Computed values

According to harmonic transition-state theory on r²SCAN+rVV10//rev-vdW-DF2, *SiH2Cl → *SiHCl + *H over Ru(0001) (remark: the same calculation in rev-vdW-DF2 missed its lab check on barriers) has a log10 of the forward rate coefficient in s⁻¹ at 200 °C of 10.1, a log10 of the forward rate coefficient in s⁻¹ at 300 °C of 10.6, a log10 of the forward rate coefficient in s⁻¹ at 400 °C of 11.0 and a log10(k_rev/s⁻¹) at 300 °C, per site at unit coverages of 9.0.
At the harmonic transition-state theory on RPBE//rev-vdW-DF2 level, the reaction MoCp(NO)* → Mo(Cp)* + NO* on Mo(110) (remark: only an estimate, as no saddle converged) shows a log10 of the forward rate coefficient in s⁻¹ at 200 °C of 4.1, a log10 of the forward rate coefficient in s⁻¹ at 300 °C of 5.7, a log10 of the forward rate coefficient in s⁻¹ at 400 °C of 6.9 and a log10(k_rev/s⁻¹) at 300 °C, per site at unit coverages of 10.4.